DFT results

With r²SCAN+U+rVV10, we obtain for CoSeO3·H2O (P21/c) a single-crystal elastic constant C46 of -4.1 GPa.
With r²SCAN+U, we obtain for CsBa2PuO5 (Immm) a V_zz(Cs) of 16.4 ×10²¹ V/m², a Cs quadrupolar asymmetry parameter η_Q of 0.29, a Cs quadrupolar coupling constant C_Q (absolute value) of 1.36 MHz, a highest-frequency Cs NQR line of 0.288 MHz, a V_zz(Ba) of 9.17 ×10²¹ V/m² and a Ba quadrupolar asymmetry parameter η_Q of 0.41.
With r²SCAN+rVV10, we obtain for MgPSeS2 (C2/m) a hole density-of-states effective mass of 2.2 mₑ, a VB effective density of states at 300 K of 8.1e+19 cm^-3 and an E(VB) − E(VB−1) of 0.13 eV.
Calculations on La8Si5As (I-4) with r2SCAN yield an occupation n_5d per La atom of 2.0, a barycentre of the filled part of the La 5d band referenced to the Fermi energy of -2.09 eV, an occupation n_4f per La atom of 0.1, a barycentre of the filled part of the La 4f band referenced to the Fermi energy of -1.41 eV, an occupation n_3p per Si atom of 3.0 and a barycentre of the filled part of the Si 3p band referenced to the Fermi energy of -1.57 eV.
With r2SCAN, we obtain for K4IrO4 (C2/m) a single-crystal elastic constant C46 of 3.9 GPa.
Calculations on ScNiCu2 (I4/mmm) with r2SCAN yield an unscreened free-carrier plasma energy ħω_p of 4.72 eV, a minimum Drude plasma frequency over polarization directions of 3.98 eV, a lowest bulk plasmon energy of 13.57 eV, an α_s (opaque sample) of 47 %, a light transmittance τ_v of a 10 nm layer of 21 % and a spectral width of the hyperbolic regime of 0.00 eV.
With r2SCAN, we obtain for La3Hg2 (I4/mmm) an occupation n_5d per La atom of 2.4, a barycentre of the filled part of the La 5d band referenced to the Fermi energy of -1.36 eV, an occupation n_4f per La atom of 0.1, a barycentre of the filled part of the La 4f band referenced to the Fermi energy of -0.98 eV, an occupation n_5d per Hg atom of 9.8 and a barycentre of the filled part of the Hg 5d band referenced to the Fermi energy of -7.61 eV.
With HSE06, we obtain for Ca2ScRhO6 (P21/c) a calculated bandgap of 0.49 eV.
Calculations on RbZnIF2 (Cmcm) with r²SCAN+rVV10 yield a Zn quadrupolar coupling constant C_Q (absolute value) of 8.81 MHz, a highest-frequency Zn NQR line of 2.47 MHz, a V_zz(I) of 35.3 ×10²¹ V/m², an I quadrupolar asymmetry parameter η_Q of 0.01, an I quadrupolar coupling constant C_Q (absolute value) of 587 MHz and a highest-frequency I NQR line of 176 MHz.
Calculations on Ca3Pd2Ga3Ge (P-62m) with r2SCAN yield a Pd quadrupolar coupling constant C_Q (absolute value) of 216 MHz, a highest-frequency Pd NQR line of 64.8 MHz, a V_zz(Ga) of -5.95 ×10²¹ V/m², a Ga quadrupolar asymmetry parameter η_Q of 0.54, a Ga quadrupolar coupling constant C_Q (absolute value) of 24.6 MHz and a highest-frequency Ga NQR line of 12.9 MHz.
Calculations on Ca3Pt4Cd8 (Fm-3m) with r2SCAN yield a mean Ca Bader volume of 13.7 Å^3, a mean Pt Bader volume of 27.2 Å^3 and a mean Cd Bader volume of 20.1 Å^3.
With r²SCAN+rVV10, we obtain for Sr2AlSbTe5 (Cmc21) a single-crystal elastic constant C11 of 75.0 GPa, a single-crystal elastic constant C12 of 19.5 GPa, a single-crystal elastic constant C13 of 28.7 GPa, a single-crystal elastic constant C22 of 50.3 GPa, a single-crystal elastic constant C23 of 30.4 GPa and a single-crystal elastic constant C33 of 47.3 GPa.
With r2SCAN, we obtain for HfGeAs (P4/nmm) an absorption cross section per particle volume (C_abs/V) for a small sphere immersed in water, 400 to 700 nm of 11 μm²/μm³ and an absorption cross section per particle volume (C_abs/V) for a small sphere immersed in water, 700 to 1350 nm of 6.9 μm²/μm³.
Calculations on Ag2GeTeS2 (Imm2) with r²SCAN+rVV10 yield a single-crystal elastic constant C44 of 20.4 GPa, a single-crystal elastic constant C55 of 15.2 GPa and a single-crystal elastic constant C66 of 5.2 GPa.
With r2SCAN, we obtain for ScCoRhSn (F-43m) a real relative permittivity (n² − k²) at 633 nm of 6.5 and a dielectric loss factor ε″ at 633 nm wavelength of 15.
With r2SCAN, we obtain for Sc3Sn (Pmmn) a number of electrons per f.u. not assigned to any atom of 0.02.
With r2SCAN, we obtain for NdFeSi (P4/nmm) a resistivity–mean free path product along the worst axis of 35.2 ×10⁻¹⁶ Ω m².
Calculations on Hf2Zr (Cmcm) with r2SCAN yield an unscreened free-carrier plasma energy ħω_p of 3.83 eV, a minimum Drude plasma frequency over polarization directions of 3.21 eV, a lowest bulk plasmon energy of 16.74 eV, an α_s (opaque sample) of 41 %, a light transmittance τ_v of a 10 nm layer of 16 % and a spectral width of the hyperbolic regime of 0.00 eV.
With r2SCAN, we obtain for VCrMn (I4mm) a free-carrier plasma frequency of 3.37 eV, a root-mean-square Fermi velocity of 4.89 ×10⁵ m/s, a resistivity–mean free path product (ρλ) of 22.1 ×10⁻¹⁶ Ω m², a minimum plasma frequency of 2.41 eV, an ω_p,max of 3.75 eV and a best-axis ρλ of 17.7 ×10⁻¹⁶ Ω m².
With r2SCAN, we obtain for Nb6Cu7 (R-3m) a saturation magnetization of 0.14 T and a spin polarization at the Fermi level of -3 %.
Calculations on MgCoGa (Imma) with r2SCAN yield a reflectivity for light of wavelength 450 nm of 50 %, a reflectivity for light of wavelength 550 nm of 54 %, a reflectivity for light of wavelength 633 nm of 59 % and a reflectivity for light of wavelength 650 nm of 60 %.
With r2SCAN, we obtain for Li3CaP2 (Immm) an enthalpy of formation of -0.93 eV/atom.
Calculations on TiCu2P2 (P63/mmc) with r2SCAN yield a resistivity–mean free path product along the worst axis of 59.2 ×10⁻¹⁶ Ω m².
Calculations on Pd5AuGe (P4/mmm) with r2SCAN yield an occupation n_4d per Pd atom of 9.4, a barycentre of the filled part of the Pd 4d band referenced to the Fermi energy of -2.58 eV, an occupation n_5d per Au atom of 9.7, a barycentre of the filled part of the Au 5d band referenced to the Fermi energy of -4.06 eV, an occupation n_4s per Ge atom of 1.4 and a barycentre of the filled part of the Ge 4s band referenced to the Fermi energy of -9.57 eV.